First-principles data

ωB97M-V//ωB97X-D3(BJ) run on gaseous TaF4(PH3), name: tetrafluoro(phosphine)tantalum (remark: not checked against measurements) finished: AIE = 6.66 eV
PBEsol run on Mo monomer on Ir(110) (remark: the same calculation in r2SCAN+rVV10 missed its lab check on metal adatoms) finished: atomic adsorption energy with respect to the isolated atom (negative means binding) = -6.976 eV
rev-vdW-DF2 run on adlayer of tmm on Ru(10-15), 1.35 nm² cell, tmm: trimethylenemethane (remark: lies above a mixture of thinner and denser layers in rev-vdW-DF2) finished: integral formation energy per adsorbate at 2.2 nm⁻², CH4(g)/H2(g) references = 2.16 eV
transition-state theory on HSE06-D3(BJ)//r2SCAN+rVV10 run on a-Al2O3 with a surface OH coverage of 7.2 per nm², Mo(CO)6 adsorbed on a full inhibitor layer of ethanethiol (bound by EtSH + OH* → C2H5S* + H2O; 4.5 per nm²), less one molecule per cell,, 1.11 nm² cell, gas at 10 Pa (remark: not checked against measurements; one patch of a glass that a learned potential made; the slab has a lower form; with estimated vibrations) finished: log10 of the fractional coverage of physisorbed or chemisorbed intact molecules in equilibrium with the gas at 250 °C, not counting reactions = -6.1